First-principles data

| formula | case | functional | remark | desorption energy (E$_{des}$) of the etch product [eV] |
|---|---|---|---|---|
| (10$\bar{1}$4) NiCl$_2$ | reaction Ni(N2H4)2* + 2 Cl* → Ni vacancy + NiCl2(N2H4)2(g) at a top Ni atom (originally bonded to 5 Cl), surface area of 1.44 nm² per cell | HSE06-D3(BJ)//r2SCAN+rVV10 | not checked against measurements; another spin state is close in energy | 3.73 |
| amorphous form of ZrF$_4$ | reaction Zr(CH3)3* + F* → Zr vacancy + ZrF(CH3)3(g) at a top Zr atom (originally bonded to 6 F), surface area of 1.39 nm² per cell | rev-vdW-DF2//r2SCAN+rVV10 | not checked against measurements; one site of one small amorphous model | 1.95 |
| uncovered amorphous Al$_2$O$_3$ surface | reaction AlCl3(py)* + 3 H* (on O) → Al vacancy holding 3 H + AlCl3(py)(g) (py = pyridine) at a top Al atom (originally bonded to 3 O), surface area of 1.11 nm² per cell | rev-vdW-DF2//r2SCAN+rVV10 | not checked against measurements; one patch of a glass that a learned potential made | 2.20 |
| bare monoclinic HfO2(-111) | reaction Hf(acac)4* + 4 H* (on O) → Hf vacancy holding 4 H + Hf(acac)4(g) at a top Hf atom (originally bonded to 6 O), 1.31 nm² cell | rev-vdW-DF2//r2SCAN+rVV10 | not checked against measurements; a state may be metastable; crowded by its periodic images | 2.85 |